According to r2SCAN with HSE06 band edges, the CaSi/SiGe(001) interface has an electron barrier of 0.71 eV and a hole barrier of 0.33 eV.
According to DFT-r2SCAN, the TiCu/c-BN(001) interface has an interface energy of 2.63 J/m².
At the r2SCAN+rVV10 level, a rhombohedral ZnPdF6(0001)/trigonal MgBr2(0001) junction shows a work of separation of 0.21 J/m², a shortest distance across of 3.09 Å and an interface dipole of 0.58 eV.
At the DFT-r2SCAN level, a crystalline Pt3W electrode on ZrO2, interfacial oxygen 7 nm⁻² (remark: a learned potential made the glass) shows a work function of the parted electrode of 6.451 eV and a unrelaxed work of separation of 2.573 J/m².
At the r2SCAN+rVV10 level, an α-Pt2Si(101)/tetragonal Ba4As2O(001) junction shows a shortest distance across of 2.61 Å and an interface dipole of 2.45 eV.
At the r2SCAN+rVV10 with HSE06 band edges level, the 2D heterostructure MoSSe/PtSSe (remark: this method failed a lab check: barrier for holes) shows a hole barrier from the lower sheet into the upper of -0.388 eV.
At the r2SCAN+rVV10 level, a rock-salt PaN(100)/tetragonal CaO2(001) junction (remark: this method failed a lab check: work of separation) shows a work of separation of 8.41 J/m².
According to r2SCAN+rVV10, a rutile RuO2(100)/α-CdP2(100) junction (remark: this method failed a lab check: work of separation) has a work of separation of 1.04 J/m².
According to r2SCAN+rVV10 with HSE06 band edges, P41212 TeO2(110) on Fm-3m CaF2(111) has a valence offset (film less substrate) of 2.75 eV and a conduction offset (film less substrate) of -2.62 eV.
At the r2SCAN+rVV10 level, a triclinic HfZrO4(001) [baddeleyite (001)]/orthorhombic Bi2TeO6(010) junction shows a work of separation of 2.35 J/m², a shortest distance across of 2.09 Å and an interface dipole of -0.41 eV.
According to r2SCAN with hybrid band edges, the Al0.8Hf0.2O1.6/1L MoSe2 insulator-semiconductor interface (remark: a learned potential made the glass; this method failed its lab check) has an electron barrier of 2.006 eV and a hole barrier of 3.273 eV.
At the DFT-r2SCAN level, the Pt3Te4/6H-SiC(0001) interface shows an interface energy of 0.78 J/m².
At the DFT-r2SCAN level, the ZrPt3/AlN(0001) interface shows an interface energy of 2.00 J/m².
At the DFT-r2SCAN level, Dy on 3C-SiC(110) shows an interface energy of 0.69 J/m².
At the r2SCAN+rVV10 level, a c-BN(110)/fcc Pt(100) junction (remark: this method missed its lab check) shows an electronic permittivity of the film along the normal of 4.48.
At the DFT-r2SCAN level, the Hf5Si3/Si(111) interface, with B segregation shows an interface energy of 0.56 J/m².